Calculations on Nb2Pb2Te [P4/nmm] (spin-orbit: if heavy) with Eliashberg theory (on r2SCAN's linear response, with PBEsol's spin-orbit correction) yield a superconducting critical temperature T_c (isotropic Migdal–Eliashberg, r2SCAN, with any spin–orbit coupling correction) of 4.3 K, a superconducting transition temperature from anisotropic Eliashberg theory in r2SCAN, including any correction for spin-orbit coupling of 4.9 K, an electron-phonon interaction constant λ of 0.90, a r2SCAN logarithmically averaged phonon energy ħω_log, with the spin-orbit coupling correction if any of 8.3 meV, a Sommerfeld coefficient γ (r2SCAN, SOC-corrected where applicable) of 11.45 mJ/(mol K²) and a defect-free London length λ_L calculated with r2SCAN, including the spin-orbit correction if any of 87 nm.
With HSE06, we obtain for Ba2Pb [Fm-3m] a formation enthalpy of -0.62 eV atom⁻¹. As measured, Ba2Pb (Pnma) has a formation enthalpy of -201 kJ/mol.